Computed values

We ran r2SCAN meta-GGA on a sheet of SrHI and found that its ionization energy is 6.80 eV. We ran DFT-LDA on the (010) surface plane of SnPb$_4$S$_4$Se in Cm (t$_{film}$ = 8.4 Å) and found that its ionization energy is 4.68 eV. We ran HSE06 hybrid DFT on the (100) surface plane of Ba$_2$HgAsBi in Cmc2$_1$ (t$_{film}$ = 7.2 Å) and found that its ionization energy is 3.72 eV. We ran rVV10 on a sheet of Bi$_3$SbGa$_2$Te$_9$ in Cm (2L) and found that its ionization energy is 5.14 eV. When a (100) film of InP (about 14 Å thick, with Sb for the outermost P) is calculated with GGA-PBEsol, the ionization energy is 4.16 eV. When a sheet of Bi$_2$Pb$_2$S$_5$ in P-3m1 (1-layer slab) is calculated with r2SCAN+rVV10, the ionization energy is 6.33 eV. We ran r2SCAN+rVV10 on the (010) surface plane of WZrMn$_2$O$_8$ in Cmmm (t$_{film}$ = 3.5 Å) (remark: not the ground state) and found that its ionization energy is 7.40 eV. When the (100) surface plane of Ag$_4$NaCl$_5$ in I4/mmm (t$_{film}$ = 3.9 Å) is calculated with r2SCAN meta-GGA, the ionization energy is 6.23 eV. When the (11-20) surface plane of Sc$_2$CS in P6$_3$/mmc (t$_{film}$ = 6.8 Å) is calculated with HSE06 hybrid DFT, the ionization energy is 4.49 eV. When the (0001) surface of La2O3 in R-3c (5.1 Å film) is calculated with PBEsol+D3(BJ), the ionization energy is 3.27 eV. We ran TASK on a (100) film of ordered Cd$_{0.5}$Hg$_{0.5}$S (~10 Å slab cut parallel to {110} of the cubic parent structure, with Se occupying the outermost S sites) and found that its ionization energy is 5.68 eV. When the (100) surface plane of Sr$_3$BaSb$_2$O in I4mm (t$_{film}$ = 9.9 Å) is calculated with TASK, the ionization energy is 1.97 eV. When the (11-20) surface plane of CuSiAsS in R3m (t$_{film}$ = 9.4 Å) is calculated with HSE06 hybrid DFT, the ionization energy is 5.70 eV. When the (001) surface plane of LuLiS$_2$ in I4$_1$/amd (t$_{film}$ = 8.1 Å) is calculated with r2SCAN meta-GGA, the ionization energy is 5.25 eV. We ran GGA-PBEsol on the (010) surface plane of AuK$_5$Cl$_4$ in C2/m (t$_{film}$ = 6.7 Å) and found that its ionization energy is 4.78 eV. When the (110) surface plane of Cu$_2$GeSe$_3$ in Cmc2$_1$ (t$_{film}$ = 11.7 Å) is calculated with OFR2, the ionization energy is 4.87 eV.